[r2SCAN+U] FeUO4 in Pca21: electron DOS mass m_de = 38 mₑ, effective density of states in the conduction band at 300 K = 5.8e+21 per cm³, E(next same-spin CB) − E(lowest CB) = 0.00 eV, hole eff. mass = 16 mₑ, m_h* (DOS) = 12 mₑ, effective valence band density of states (300 K) = 9.8e+20 per cm³
[r2SCAN+U] CaNiSbO(PO4)2 in Pnma: electron DOS mass m_de = 3.6 mₑ, effective density of states in the conduction band at 300 K = 1.7e+20 per cm³, E(next same-spin CB) − E(lowest CB) = 0.13 eV, hole eff. mass = 1.5 mₑ, m_h* (DOS) = 7.9 mₑ, effective valence band density of states (300 K) = 5.6e+20 per cm³
[r²SCAN] K3CaMg2F9 in P-3m1: electron DOS mass m_de = 0.54 mₑ, effective density of states in the conduction band at 300 K = 9.9e+18 per cm³, energy separation to the next conduction band = 2.07 eV, hole eff. mass = 4.6 mₑ, m_h* (DOS) = 15 mₑ, effective valence band density of states (300 K) = 1.5e+21 per cm³
[r2SCAN+rVV10] Cs2TlPCl6 in Fm-3m: electron DOS mass m_de = 1.2 mₑ, effective density of states in the conduction band at 300 K = 3.4e+19 per cm³, energy separation to the next conduction band = 0.00 eV, hole eff. mass = 0.12 mₑ, m_h* (DOS) = 0.12 mₑ, effective valence band density of states (300 K) = 1e+18 per cm³
[r2SCAN+rVV10] Au3VTe4 in P-43m: electron DOS mass m_de = 5.6 mₑ, effective density of states in the conduction band at 300 K = 3.3e+20 per cm³, energy separation to the next conduction band = 0.08 eV, hole eff. mass = 0.44 mₑ, m_h* (DOS) = 0.91 mₑ, effective valence band density of states (300 K) = 2.2e+19 per cm³
[r²SCAN] Si2BP in I-42d: electron DOS mass m_de = 0.63 mₑ, effective density of states in the conduction band at 300 K = 1.3e+19 per cm³, energy separation to the next conduction band = 0.00 eV, hole eff. mass = 0.34 mₑ, m_h* (DOS) = 0.95 mₑ, effective valence band density of states (300 K) = 2.3e+19 per cm³
[r²SCAN] CuNbF6 in R-3: electron DOS mass m_de = 18 mₑ, effective density of states in the conduction band at 300 K = 1.9e+21 per cm³, energy separation to the next conduction band = 0.01 eV, hole eff. mass = 4.7 mₑ, m_h* (DOS) = 24 mₑ, effective valence band density of states (300 K) = 2.9e+21 per cm³
[r2SCAN+U] AgHgNiF6 in C2/c: electron DOS mass m_de = 6.4 mₑ, effective density of states in the conduction band at 300 K = 4e+20 per cm³, E(next same-spin CB) − E(lowest CB) = 0.13 eV, hole eff. mass = 6.9 mₑ, m_h* (DOS) = 5.0 mₑ, effective valence band density of states (300 K) = 2.8e+20 per cm³
[r2SCAN+rVV10] Rb2Au2P2S6 in C2/m: electron DOS mass m_de = 0.79 mₑ, effective density of states in the conduction band at 300 K = 1.8e+19 per cm³, energy separation to the next conduction band = 0.71 eV, hole eff. mass = 1.3 mₑ, m_h* (DOS) = 2.5 mₑ, effective valence band density of states (300 K) = 9.9e+19 per cm³
[r2SCAN+rVV10] C24H24BN in I-42m: electron DOS mass m_de = 3.8 mₑ, effective density of states in the conduction band at 300 K = 1.9e+20 per cm³, energy separation to the next conduction band = 0.07 eV, hole eff. mass = 15 mₑ, m_h* (DOS) = 19 mₑ, effective valence band density of states (300 K) = 2.1e+21 per cm³
[r2SCAN+U] MgFe2O4 in Cmcm: electron DOS mass m_de = 5.9 mₑ, effective density of states in the conduction band at 300 K = 3.6e+20 per cm³, E(next same-spin CB) − E(lowest CB) = 0.00 eV, hole eff. mass = 3.1 mₑ, m_h* (DOS) = 4.1 mₑ, effective valence band density of states (300 K) = 2.1e+20 per cm³
[r²SCAN] Sr3MgRe2N6 in P-3m1: electron DOS mass m_de = 1.5 mₑ, effective density of states in the conduction band at 300 K = 4.6e+19 per cm³, energy separation to the next conduction band = 0.00 eV, hole eff. mass = 1.4 mₑ, m_h* (DOS) = 1.7 mₑ, effective valence band density of states (300 K) = 5.4e+19 per cm³
[r²SCAN] Na3In3OsO8 in R-3m: electron DOS mass m_de = 8.1 mₑ, effective density of states in the conduction band at 300 K = 5.8e+20 per cm³, E(next same-spin CB) − E(lowest CB) = 0.00 eV, energy offset to the CBM of the other spin channel = 0.36 eV, hole eff. mass = 4.2 mₑ, m_h* (DOS) = 7.3 mₑ
[r2SCAN+rVV10] NaAu3TiSe4 in P-43m: electron DOS mass m_de = 0.18 mₑ, effective density of states in the conduction band at 300 K = 2e+18 per cm³, energy separation to the next conduction band = 1.20 eV, hole eff. mass = 0.56 mₑ, m_h* (DOS) = 1.2 mₑ, effective valence band density of states (300 K) = 3.3e+19 per cm³
[r2SCAN+rVV10] Cs3HoEr2Te6 in C2/m: electron DOS mass m_de = 1.2 mₑ, effective density of states in the conduction band at 300 K = 3.1e+19 per cm³, energy separation to the next conduction band = 0.30 eV, hole eff. mass = 0.52 mₑ, m_h* (DOS) = 1.1 mₑ, effective valence band density of states (300 K) = 2.8e+19 per cm³
[r²SCAN] SrPu2H8 in C2/m: electron DOS mass m_de = 27 mₑ, effective density of states in the conduction band at 300 K = 3.6e+21 per cm³, E(next same-spin CB) − E(lowest CB) = 0.11 eV, hole eff. mass = 15 mₑ, m_h* (DOS) = 18 mₑ, effective valence band density of states (300 K) = 2e+21 per cm³
[r2SCAN+U] Fe2TiO5 in Cmc21: electron DOS mass m_de = 18 mₑ, effective density of states in the conduction band at 300 K = 1.9e+21 per cm³, E(next same-spin CB) − E(lowest CB) = 0.00 eV, hole eff. mass = 3.2 mₑ, m_h* (DOS) = 4.3 mₑ, effective valence band density of states (300 K) = 2.2e+20 per cm³
[r2SCAN+rVV10] Na3Ca2NpSe6 in C2/m: electron DOS mass m_de = 5.9 mₑ, effective density of states in the conduction band at 300 K = 3.6e+20 per cm³, E(next same-spin CB) − E(lowest CB) = 0.00 eV, hole eff. mass = 4.9 mₑ, m_h* (DOS) = 5.0 mₑ, effective valence band density of states (300 K) = 2.8e+20 per cm³
[r2SCAN+rVV10] ordered RaBr0.5Cl1.5 in P-4m2: electron DOS mass m_de = 0.36 mₑ, effective density of states in the conduction band at 300 K = 5.5e+18 per cm³, energy separation to the next conduction band = 0.49 eV, hole eff. mass = 2.0 mₑ, m_h* (DOS) = 13 mₑ, effective valence band density of states (300 K) = 1.2e+21 per cm³
[r2SCAN+U] AlWO4 in Cmmm: electron DOS mass m_de = 6.5 mₑ, effective density of states in the conduction band at 300 K = 4.1e+20 per cm³, E(next same-spin CB) − E(lowest CB) = 0.14 eV, hole eff. mass = 2.1 mₑ, m_h* (DOS) = 7.1 mₑ, effective valence band density of states (300 K) = 4.8e+20 per cm³
[r2SCAN+U] SrTi11O20 in P-1: electron DOS mass m_de = 7.2 mₑ, effective density of states in the conduction band at 300 K = 4.8e+20 per cm³, E(next same-spin CB) − E(lowest CB) = 0.01 eV, m_h* (DOS) = 12 mₑ, effective valence band density of states (300 K) = 9.9e+20 per cm³, E(VB) − E(VB−1) in the spin channel of the valence-band maximum = 0.08 eV
[r2SCAN+rVV10] Na2AgBr2Cl in I4/mmm: electron DOS mass m_de = 0.35 mₑ, effective density of states in the conduction band at 300 K = 5.3e+18 per cm³, energy separation to the next conduction band = 2.69 eV, hole eff. mass = 1.4 mₑ, m_h* (DOS) = 7.2 mₑ, effective valence band density of states (300 K) = 4.9e+20 per cm³
[r2SCAN+U] Ni2CrV3(PO4)6 in P1: electron DOS mass m_de = 7.8 mₑ, effective density of states in the conduction band at 300 K = 5.5e+20 per cm³, E(next same-spin CB) − E(lowest CB) = 0.03 eV, energy offset to the CBM of the other spin channel = 0.98 eV, hole eff. mass = 11 mₑ, m_h* (DOS) = 7.9 mₑ
[r2SCAN+rVV10] K8Sb2Po in Immm: electron DOS mass m_de = 0.18 mₑ, effective density of states in the conduction band at 300 K = 2e+18 per cm³, energy separation to the next conduction band = 1.08 eV, hole eff. mass = 3.3 mₑ, m_h* (DOS) = 5.7 mₑ, effective valence band density of states (300 K) = 3.4e+20 per cm³